Simulation summary

compound; symmetry; case; functional; result; observed
ordered inverse spinel Zn2SnO4; #91; -; r²SCAN; "piezoelectric stress coefficient e33 maximized over crystal orientation 0.00 C m⁻²; longitudinal piezoelectric d constant maximised over direction 0.0 pC/N; maximum shear piezoelectric response d_shear 0.7 pC/N; unsigned hydrostatic piezo coefficient dh 0.0 pC/N; maximum longitudinal piezoelectric voltage coefficient 0.0 mV m/N; maximum k_t² 0.0 %"; -
orthorhombic Ba2LaInSe5; #36; -; r²SCAN+rVV10 and r²SCAN; "elastic constant C11 85.8 GPa; elastic constant C12 25.0 GPa; elastic constant C13 31.8 GPa; elastic constant C22 47.5 GPa; elastic constant C23 27.3 GPa; elastic constant C33 53.7 GPa"; -
triclinic Mg2MnAsO6; #1; T = 600 K; r²SCAN+U; "lattice thermal conductivity along the a axis within a single 100 nm grain 5.2 W m⁻¹ K⁻¹; single-grain lattice thermal conductivity κl (b axis, 100 nm grain) 4.7 W m⁻¹ K⁻¹; c-axis lattice thermal conductivity of a single 100 nm grain 5.2 W m⁻¹ K⁻¹"; -
orthorhombic Mg3CrN4; #31; T = 300 K; r²SCAN; "lattice heat conductivity 27 W m⁻¹ K⁻¹; isotopically pure lattice thermal conductivity 28 W m⁻¹ K⁻¹; lattice thermal conductivity κL for 100 nm grains 14 W m⁻¹ K⁻¹; lattice thermal diffusivity 11 mm²/s; constant-volume heat capacity 2.39 MJ/(m³ K); heat-capacity-weighted mean anharmonic linewidth relative to frequency (%) 0.79"; -
monoclinic Ge3SeS2; #11; T = 300 K; r²SCAN+rVV10; "lattice heat conductivity 2.1 W m⁻¹ K⁻¹; isotopically pure lattice thermal conductivity 2.1 W m⁻¹ K⁻¹; lattice thermal conductivity κL for 100 nm grains 1.8 W m⁻¹ K⁻¹; lattice thermal diffusivity 1.2 mm²/s; constant-volume heat capacity 1.80 MJ/(m³ K); heat-capacity-weighted mean anharmonic linewidth relative to frequency (%) 3.3"; -
Ti2Cu; I4/mmm; at 300 K; r²SCAN; "frequency ω at which the normalized cumulative κL reaches 50% 83 1/cm; frequency ω at which the normalized cumulative κL reaches 90% 222 1/cm"; -
monoclinic Ag2ZnF8; #14; -; r²SCAN; "vibrational free energy at 50 K 49 meV/atom; vibrational free energy at 100 K 46 meV/atom; vibrational free energy at 200 K 32 meV/atom; vibrational free energy at 298 K 8 meV/atom; vibrational free energy at 600 K -103 meV/atom; vibrational free energy at 1000 K -308 meV/atom"; -
hexagonal Ta2V3Si; #194; -; r²SCAN; "superconducting gap Δ 1.5 meV; relative variation of the superconducting energy gap Δ 36 %; London penetration length 78 nm; superconducting coherence length 21 nm; renormalized Sommerfeld coefficient γ0(1 + λep) 22 mJ/(K² mol of formula units); electronic density of states N(EF) for both spin directions 0.86 per eV per atom"; -
tetragonal CuMg2GaS4; #121; T = 300 K; r²SCAN; "phononic part of the thermal conductivity for heat flow along the crystallographic a axis 6.8 W m⁻¹ K⁻¹; lattice contribution to the b-axis thermal conductivity 6.8 W m⁻¹ K⁻¹; c-axis lattice thermal conductivity 5.8 W m⁻¹ K⁻¹"; -
NbNiGa; F-43m; at 600 K; r²SCAN; "frequency ω at which the normalized cumulative κL reaches 50% 117 1/cm; frequency ω at which the normalized cumulative κL reaches 90% 205 1/cm"; -
SrRh4As2; P42/mnm; -; r²SCAN; "plasma frequency along the a axis 2.8 eV; ħω_p,c 5.4 eV"; -
triclinic Cd(C2H6OS)2(SCN)2; #2; conduction electrons; HSE06 + SOC; "S at carrier concentration 1e+18 cm⁻³ and T = 900 K -768 μV/K; S at carrier concentration 1e+19 cm⁻³ and T = 900 K -570 μV/K; S at carrier concentration 1e+20 cm⁻³ and T = 900 K -371 μV/K; S at carrier concentration 1e+21 cm⁻³ and T = 900 K -170 μV/K"; -
monoclinic BiAuO2; #11; -; r²SCAN; wavenumber of the highest-lying longitudinal polar phonon 648 1/cm; -
monoclinic Ni3Mo2O8(TeO3); #12; -; r²SCAN+U and HSE06; "electronic dielectric constant 4.36; vibrational part of the static dielectric constant 4.77; real part of the refractive index 2.09; birefringence 0.114; below-bandgap Fresnel reflectance 0.124; electronic part of the polarisability (αel) 26.0 Å³ per formula unit"; -
tetragonal Sr4CaTe5; #139; -; r²SCAN+rVV10; "root mean square atomic displacement (Sr, ∥ c, 298 K) 0.108 Å; u_rms,⊥c(Sr, 298 K) 0.105 Å; root mean square atomic displacement (Ca, ∥ c, 298 K) 0.110 Å; u_rms,⊥c(Ca, 298 K) 0.126 Å; root mean square atomic displacement (Te, ∥ c, 298 K) 0.103 Å; u_rms,⊥c(Te, 298 K) 0.105 Å"; -
monoclinic Bi2MgHfO6; #14; XPS O 1s signal; HSE06; binding energy EB (E_VBM = 0) 526.91 eV; -
Pt; Fm-3m; -; r²SCAN; "electron–phonon coupling constant λ 0.61; critical temperature for superconductivity 1.7 K; superconducting Tc from anisotropic theory 2.1 K; McMillan Tc 1.9 K; Allen–Dynes Tc 1.9 K; superconducting gap Δ 0.26 meV"; electron–phonon coupling constant 0.6 (empirical, from tunnelling, Tc and specific heat), superconducting temperature 0.0019 K (only powdered Pt superconducts)
monoclinic CsCrP2O7; #14; -; r²SCAN+U; "rms displacement u_rms of Cs along [100] at T = 298 K 0.120 Å; square root of the b-axis mean-square displacement of Cs at 298 K 0.128 Å; root mean square atomic displacement (Cs, ∥ c, 298 K) 0.123 Å; rms displacement u_rms of Cr along [100] at T = 298 K 0.065 Å; square root of the b-axis mean-square displacement of Cr at 298 K 0.060 Å; root mean square atomic displacement (Cr, ∥ c, 298 K) 0.065 Å"; -
Sr3LaP3; P213; electrons; HSE06 + SOC; largest ratio of power factor to scattering time at 300 K with a thermopower of at least 100 μV/K in magnitude 12 ×10¹⁰ W/(m K² s); -
orthorhombic BaNd2NiO5; #71; -; r²SCAN+U; mass-specific isochoric heat capacity at 298 K 0.338 J/(g K); -
monoclinic Sr3SeO6; #14; -; r²SCAN; "frequency of the highest phonon mode 715 1/cm; arithmetic mean of the phonon frequencies 325 1/cm; Debye temperature from the mean lattice vibrational frequency 624 K; largest gap in the phonon spectrum 88 1/cm; vibrational zero-point energy 60.5 meV/atom; mass-specific isochoric heat capacity at 298 K 0.450 J/(g K)"; -
tetragonal Ag5(BF4)F4; #82; -; r²SCAN; "phonon frequency ω of the mode with the highest Raman intensity 212 1/cm; percent area of the most intense Raman band 25; Raman scattering efficiency of the most intense mode 38 ×10⁻⁹ per cm per sr; total Raman scattering efficiency 160 ×10⁻⁹ per cm per sr; mean optical dielectric constant 3.05"; -
tetragonal TmBi2O4Br; #123; T = 600 K; r²SCAN; "median group velocity of heat-carrying phonons along the direction of highest thermal conductivity 2.0 km/s; median τph (heat carriers, highest-κ direction) 6.6 ps"; -
tetragonal In2GaAs3; #119; -; r²SCAN+rVV10; E_f -0.37 eV atom⁻¹; -